First-principles data

## La3Ga4Al7 in C2/m
r²SCAN results
hyperbolic window width: 0.00 eV
avg. Im ε$_{inter}$ for λ from 800 to 2500 nm: 58

## CaCu$_4$Al$_6$ in P$\bar{6}$m2
r²SCAN results
hyperbolic window width: 0.00 eV
avg. Im ε$_{inter}$ for λ from 800 to 2500 nm: 55